When the etch step (*O)2SiF2 + Cl(g) → (*O)SiClF2 + *O• (Cl• breaking the Si-O back bond, from the Si side; once the site has reacted with 1 HF) on α-cristobalite SiO₂(101) at a surface fluorine density of 4.9 nm⁻² (1.63 nm² surface cell) is calculated with HSE06-D3(BJ)//r2SCAN+rVV10 (remark: not checked against measurements; without the halogen atom's spin-orbit coupling), the adsorption energy of the reactant in the initial state, negative when bound is -0.17 eV and the reaction energy ΔE_r from the isolated reactants to the product is 0.94 eV.